First-principles data

We ran r2SCAN on the (112̄0) facet of ZrKTe₂ in R3m (6.1 Å slab) and found that its work function is 3.39 eV.
We ran HSE06 on a gallium-for-aluminum substitution (Ga_Al) (site 1 of 3) in Al₅Ti in C2/m (1-in-30 replacement) and found that its substitution energy is 0.14 eV.
We ran SOGGA on Al₃Rh₂Ti in P4/mmm (remark: doubtful: it includes the strain energy of another functional's geometry) and found that its energy of formation is -0.84 eV per atom.
We ran LDA on MgMnC2O6 in R-3 and found that its largest spin moment on one atom is 4.557 μB.